Calculations on FeNi4 (I4/m) with MEAM (force field) yield a lowest optical phonon at the zone centre (negative if imaginary) of 198.2 cm⁻¹.

With rVV10, we obtain for Ga2SSe (P3m1) (+0.5% uniaxial strain along [1-100]) a lowest optical phonon at the zone centre (negative if imaginary) of 20.88 cm⁻¹.

Calculations on stannite-type CdCu2SiTe4 with B3LYP+SOC yield a lowest optical phonon at the zone centre (negative if imaginary) of 48.17 cm⁻¹.

Calculations on FeNbPdPt (I-4m2) with DFT (PBEsol) yield a lowest optical phonon at the zone centre (negative if imaginary) of 144.0 cm⁻¹.